Computed values

We ran TASK on an O vacancy near the interface of nitrided SiO2 on Si(001) (0.9 Å into the Si from interface 1, at a site bonded to 2 Si) (remark: one site in one model; the same calculation in HSE06 missed its lab check) and found that its effective correlation energy U (charge -1) is -1.55 eV.

We ran TASK on interstitial oxygen close to the interface between Al₂O₃ and Al₀.₂₅Ga₀.₇₅N(0001) (0.9 Å into the amorphous Al2O3 from interface 1, the Ga face, (0001), of Al0.25Ga0.75N against Al2O3, bonded to 3 Al at charge +1, bonded to 3 Al at charge -2) (remark: one site in one model; the defect moves or rebonds away from this site; the same calculation in HSE06 missed its lab check) and found that its effective correlation energy U (charge -1) is -0.04 eV.

When an O vacancy near the interface of HfO₂/SiO₂ on the (110) surface of Si (interface 1: SiO₂ on upper Si(110) face, distance into amorphous SiO₂: 1.2 Å, nearest neighbors of site: 2 Si) is calculated with TASK (remark: one site in one model; the defect moves or rebonds away from this site; a charge may be bound only by the small cell; the same calculation in HSE06 missed its lab check), the effective correlation energy U (charge -1) is 0.52 eV.

We ran r²SCAN on near-interface In_P in the pseudomorphic In₀.₅Ga₀.₅As/InP(001) heterostructure (in InP, 8.1 Å from interface 1, bonded to 4 In atoms) (remark: one site in one model; not converged with the cell's size; the same calculation in HSE06 missed its lab check) and found that its effective correlation energy U (charge +1) is 0.26 eV.